Calculated properties

When a hydroxyl's O at interstitial H (charge +1) in amorphous indium gallium zinc oxide with an atomic ratio of In:Ga:Zn = 2:2:1 is calculated with r²SCAN with half a core hole (remark: such values missed their lab check; a learned potential made the glass; some sites include a lasting rearrangement of the glass), the site-averaged oxygen K-edge X-ray absorption centroid shift (33 sites, each referenced to the same atom without the defect) is 1.36 eV, the O K-edge XANES centroid shift vs. the same atom without the defect (min of 33 sites) is 1.04 eV, the first-moment (centroid) shift ΔE of the O K-edge absorption versus the same atom in the defect-free host, highest of 33 sites is 1.77 eV, the standard deviation (1σ) of the O K-edge absorption centroid shift over 33 sites is 0.19 eV and the mean change in the first moment of the O K-edge absorption spectrum of each atom on introducing the defect, over the 3 O atoms bonded to 2 Ga is 1.50 eV.

We ran r²SCAN on HSE06 geometries on a Cl–Ti defect pair (Cl(C)–Ti(Si)) in 4H-SiC (4H polytype, charge +2, spin 1/2, on the quasi-cubic site of C and the quasi-cubic site of Si, about Cs symmetry, nucleus: Ti with 4 C at 1.96 to 2.34 Å, 1 Cl at 2.42 Å and 1 Si at 2.62 Å, part of the defect and with the most spin) (remark: transition-metal guests' couplings missed their lab check; the orbital term is left out, and may be large; in a test radical the isotropic part was over 25% off the all-electron value) and found that its A_dip(⁴⁷Ti) (A∥ = A_iso + 2A_dip) is 10.2 MHz.

When B-steps, running along a close-packed direction with triangular microfacets, on the (111) surface of Cu (space group Fm-3m, #225) (1 ML high, unreconstructed) is calculated with PBEsol (remark: not checked against measurements; fitted to a few narrow terraces), the A in the step energy per length β(w) = β0 + A/w² (w = terrace width) is 187 meV Å.

When a Ga atom (bonded to 4 O; 2.50 Å from the defect) at an O vacancy holding two H (charge +2; as one H on metal and a hydroxyl; the missing O was bonded to 1 In and 2 Ga; nearest metals Ga at 1.8 Å, In at 2.2 Å, Ga at 2.5 Å, Ga at 3.4 Å and Ga at 3.8 Å) in amorphous In-Ga-Zn oxide (In:Ga:Zn = 2:3:1) is calculated with HSE06 on r²SCAN geometries (remark: such values missed their lab check; a learned potential made the glass), the C_Q (e²qQ/h) of ⁷¹Ga is 27.8 MHz.

We ran HSE06+D3(BJ)//r²SCAN+rVV10 on Mo ad-cluster of 2 atoms on Si(111) with full H termination, one H to each top Si atom (most stable structure found, including reactions with the surface) (remark: the same calculation in r2SCAN+rVV10 missed its lab check; it reacts with the surface, and a lower structure may well be missing) and found that its island binding energy per atom with respect to well-separated adatoms (> 0 if bound) is 0.55 eV.

We ran harmonic transition-state theory on RPBE//rev-vdW-DF2 on the dissociation of adsorbed CCCHCCC into adsorbed CCHCC and C2 on mixed Al/Ir-terminated IrAl(110) precovered with 15.6 aluminum atoms per nm² (1.02 nm² surface supercell) (remark: the surface itself rearranges; an adsorbed state may be short-lived; the barrier may be too high, as the path starts above the reactants' lowest state) and found that its log10 of the rate constant of the forward reaction in s⁻¹ at 200 °C is -7.2, its log10 of the rate constant of the forward reaction in s⁻¹ at 300 °C is -3.5, its log10 of the rate constant of the forward reaction in s⁻¹ at 400 °C is -1.0 and its base-10 logarithm of the per-site reverse rate constant in s⁻¹ at 300 °C and unit coverages is -0.7.

When the reaction O-GeH3* + O3 → O-GeH2(OOOH)* (oxidant's insertion; following O-H* + Ge2H6 → O-GeH3* + GeH4; the grafted Ge is bonded to one O of the surface; GeH3 = germyl) on α-cristobalite SiO2(101) surface with a single-silanol density of 4.9 nm⁻² (surface cell area 1.63 nm²) is calculated with transition-state theory on r²SCAN+rVV10 (remark: not checked against measurements; one determinant describes ozone poorly), the log10 of the reaction rate per free site in s⁻¹ from the gas at 1 Torr and 100 °C is 3.8, the log10 of the reaction rate per free site in s⁻¹ from the gas at 1 Torr and 200 °C is 3.4, the log10 of the reaction rate per free site in s⁻¹ from the gas at 1 Torr and 300 °C is 3.1, the log10 of the reaction rate per free site in s⁻¹ from the gas at 1 Torr and 400 °C is 2.9, the log₁₀ of the first-order rate constant for reaction from the adsorbed state, in s⁻¹, at 100 °C is 9.8 and the log₁₀ of the first-order rate constant for reaction from the adsorbed state, in s⁻¹, at 200 °C is 10.1.

When CHOH adsorbed on Al/Cu-terminated η2-CuAl(001) (axes b < c < a) is calculated with optB88-vdW//rev-vdW-DF2 (remark: the same calculation in rev-vdW-DF2 missed its lab check), the energy of formation from CH4(g), H2O(g) and H2(g) is 1.22 eV.

When intact adsorbed Si2Cl6 on clean (111) surface of iridium (0.98 nm⁻² coverage) is calculated with r²SCAN on r²SCAN+rVV10 geometries (remark: at best metastable, as a reacted form is lower), the work function after adsorption is 5.10 eV.

When the reaction Y* + 3 F* + PMe3(g) → Y vacancy + YF3(PMe3)(g) at a top Y atom (originally bonded to 3 O and 3 F) on fluorinated bixbyite Y2O3(111) with 3.1 F/nm² (surface unit cell of 1.94 nm²) is calculated with ωB97M-V//r²SCAN+rVV10 (remark: not checked against measurements), the overall reaction energy, normalized per atom removed is 7.84 eV.

We ran LAK ΔSCF on r²SCAN geometries on an In atom (neighbours O at 2.15, 2.18, 2.19 and 2.19 Å; H at 1.84 Å; nearest metal Zn at 2.86 Å; 1.84 Å from the defect) at an O vacancy holding one H (charge -1; as H on metal; the missing O was bonded to 4 In; nearest metals In at 1.7 Å, In at 2.4 Å, In at 2.4 Å, In at 2.8 Å and Zn at 3.4 Å) in amorphous ternary oxide containing indium and zinc in a mole ratio of 5 to 1 (remark: not checked against measurements; a learned potential made the glass; metals trap two of the electrons, and in HSE06 such forms are almost never as stable as charge +1; without the cell's charged background, about 0.2 eV higher per unit of positive charge) and found that its ΔEB(In 3d) with respect to the pristine-film In average is -0.18 eV.

We ran RPBE//rev-vdW-DF2 on the reaction Si2Cl6* → 2 SiCl3* on Ni/Si-terminated NiSi(111) precovered with 1.9 dmap per nm² (1.54 nm² cell, dmap: 1-dimethylamino-2-propoxide) (remark: the layer has a lower arrangement that the search missed; only an estimate, as no saddle converged; the clean surface's cell may differ in width; the clean surface's value is doubtful) and found that its transition-state energy relative to that on the clean surface, both referenced to the gas phase is 1.32 eV.